| Compound | Symmetry | System | Functional | Remark | Result |
|---|---|---|---|---|---|
| CsLi2Br3 | #115 | Te-on-Br substitution (4-fold site), 1 out of 24 | PBEsol | - | M_tot per cell 1 μB; largest local magnetic moment (spin contribution) 0.468 μB |
| MnPtNi2 | I-4m2 | Zn substituting for Mn, 1 in 8 | PBEsol | doubtful | M_tot per cell 1.502 μB |
| In7Te10 | #155 | Fe-on-In substitution (site 1 of 3), 1 out of 14 | HSE06 | - | M_tot per cell 5 μB; largest local magnetic moment (spin contribution) 3.684 μB |
| indium vanadate-I | - | Nb-on-In substitution (site 1 of 2), with 25% niobium | r2SCAN | - | M_tot per cell 2 μB; largest local magnetic moment (spin contribution) 0.593 μB |
| Sr3Ti2SnO9 | #164 | neutral O monovacancy (next to 2 Ti), calculated in a cell of 30 atoms | TASK | - | M_tot per cell 2 μB; largest local magnetic moment (spin contribution) 0.380 μB |
| CsAu3S2 | #164 | Cl-on-S substitution, 1 out of 12 | r2SCAN | - | M_tot per cell 1 μB; largest local magnetic moment (spin contribution) 0.170 μB |
| Mg3Cd4S6Se | Cm | As substituting for S (site 2 of 6), 1 in 12 | r2SCAN+D3(BJ) | - | M_tot per cell 1 μB; largest local magnetic moment (spin contribution) 0.438 μB |
| AsSe2 | - | neutral As monovacancy in a sheet, calculated in a cell of 30 atoms | r2SCAN+D3(BJ)-ATM | doubtful | M_tot per cell 0.500 μB; largest local magnetic moment (spin contribution) 0.054 μB |
| BaGaAlS4 | #125 | neutral Ga self-interstitial, calculated in a cell of 28 atoms | r2SCAN | - | M_tot per cell 1 μB |
| FeAlGe | #107 | neutral Al-on-Ge antisite, calculated in a cell of 27 atoms | r2SCAN | - | M_tot per cell 8 μB; largest local magnetic moment (spin contribution) 1.234 μB |
| LiAuS2 | C2/m | P substituting for S, 12.5% P | rev-vdW-DF2 | doubtful: the moment doesn't fit the electron count, so bands are partly filled on this k-mesh | M_tot per cell 0.593 μB; largest local magnetic moment (spin contribution) 0.165 μB |
| silver hydrogen phosphate | #151 | Pt-on-Ag substitution (5-fold site), 1 out of 6 | r2SCAN+rVV10 | - | M_tot per cell 1 μB; largest local magnetic moment (spin contribution) 0.262 μB |
| K2FeC4O4 | #70 | Mn-on-Fe substitution, 1 out of 4 | r2SCAN | - | M_tot per cell 1 μB; largest local magnetic moment (spin contribution) 0.153 μB |
| Ti4AgCu3Al4 | #38 | neutral Al-on-Ti antisite (next to 1 Ag, 5 Al, 6 Cu and 4 Ti), calculated in a cell of 36 atoms | HSE12 | doubtful | M_tot per cell 16.26 μB |
| BiCrF6 | #148 | neutral Cr self-interstitial, calculated in a cell of 32 atoms | PBEsol | - | M_tot per cell 18 μB; largest local magnetic moment (spin contribution) 3.262 μB |
| cubic rubidium nickel fluoride | - | neutral F monovacancy, calculated in a cell of 30 atoms | r2SCAN | - | M_tot per cell 1 μB; largest local magnetic moment (spin contribution) 1.723 μB |
| Rb2CaThSe4 | #10 | neutral Th self-interstitial, calculated in a cell of 32 atoms | r2SCAN+rVV10 | doubtful: the moment doesn't fit the electron count, so bands are partly filled on this k-mesh | M_tot per cell 1.861 μB; largest local magnetic moment (spin contribution) 0.276 μB |
| Ca3V2O8 | C2/m | Co substituting for V, 1 in 8 | r2SCAN+rVV10 | - | M_tot per cell 4 μB; largest local magnetic moment (spin contribution) 2.343 μB |
| Li2TaNbO6 | #25 | neutral O monovacancy (next to 2 Li and 2 Nb), calculated in a cell of 40 atoms | r2SCAN | doubtful: the moment doesn't fit the electron count, so bands are partly filled on this k-mesh | M_tot per cell 1.556 μB; largest local magnetic moment (spin contribution) 0.161 μB |
| A-gadolinia | - | - | MS1 | - | M_tot per cell 84 μB; largest local magnetic moment (spin contribution) 6.822 μB |
| geikielite (MgTiO3) | R-3 | Mo substituting for Ti, 1 in 8 | LAK | - | M_tot per cell 2 μB; largest local magnetic moment (spin contribution) 1.596 μB |
| nickel carbodiimide | #63 | O-on-N substitution, 1 out of 16 | vdW-DF2 | doubtful | M_tot per cell 0.008 μB; largest local magnetic moment (spin contribution) 1.166 μB |
| RbTlC2O6 | #148 | neutral Tl self-interstitial, calculated in a cell of 30 atoms | N12 | - | M_tot per cell 0.991 μB; largest local magnetic moment (spin contribution) 0.304 μB |
| Cd5Zn2S4Se3 | #160 | neutral Cd monovacancy (site 5 of 5), calculated in a cell of 42 atoms | r2SCAN | doubtful: the moment doesn't fit the electron count, so bands are partly filled on this k-mesh | M_tot per cell 0.585 μB; largest local magnetic moment (spin contribution) 0.090 μB |
| In3N2P | P1 | neutral N interstitial, 24-atom cell | r2SCAN | doubtful: the moment doesn't fit the electron count, so bands are partly filled on this k-mesh | M_tot per cell 1.114 μB; largest local magnetic moment (spin contribution) 0.273 μB |
| BaCe2ZnS5 | #140 | neutral Ba monovacancy, calculated in a cell of 36 atoms | PBEsol+SOC | doubtful: the moment doesn't fit the electron count, so bands are partly filled on this k-mesh | M_tot per cell 5.636 μB; largest local magnetic moment (spin contribution) 0.705 μB; magnitude of the largest atomic orbital magnetic moment 0.716 μB |
| Zr2Br5Cl | #38 | Ti-on-Zr substitution, 1 out of 8 | vdW-DF2 | doubtful: the moment doesn't fit the electron count, so bands are partly filled on this k-mesh | M_tot per cell 0.780 μB; largest local magnetic moment (spin contribution) 0.813 μB |
| CaPd3S4 | #223 | N-on-S substitution, 1 out of 16 | PBEsol | doubtful: the moment doesn't fit the electron count, so bands are partly filled on this k-mesh | M_tot per cell 0.852 μB; largest local magnetic moment (spin contribution) 0.392 μB |
| Ca2MnI6 | - | neutral Mn-on-Ca antisite in a sheet, 36-atom cell | r2SCAN | - | M_tot per cell 25 μB; largest local magnetic moment (spin contribution) 4.677 μB |
| barium metatantalate | #162 | Ru-on-Ta substitution, with 25% ruthenium | vdW-DF2 | - | M_tot per cell 3 μB; largest local magnetic moment (spin contribution) 1.931 μB |
| In5Ga3Se8 | #156 | Si-on-In substitution (site 5 of 5), 1 out of 15 | r2SCAN+D3(BJ) | doubtful | M_tot per cell 0.251 μB; largest local magnetic moment (spin contribution) 0.040 μB |
| Mg2PbMnO6 | #146 | Sb-on-Mg substitution (site 1 of 2), 1 out of 8 | r2SCAN | doubtful: the moment doesn't fit the electron count, so bands are partly filled on this k-mesh | M_tot per cell 12.78 μB; largest local magnetic moment (spin contribution) 2.922 μB |